Computed values

ordered ZnSe<sub>0.25</sub>S<sub>0.75</sub> in P-43m, #215, tantalum in an interstitial position, atomically ordered alloy / HSE (remark: a lower state may be missing; this method missed its lab check on levels) / spectral width of the emission at room temperature (h⁺ capture, initial q = +1) 0.50 eV
ordered In<sub>0.25</sub>Al<sub>0.75</sub>P in P-43m, #215, boron at the phosphorus position, atomically ordered alloy / DD-RSH-CAM / spectral width of the emission at room temperature (h⁺ capture, initial q = -2) 0.31 eV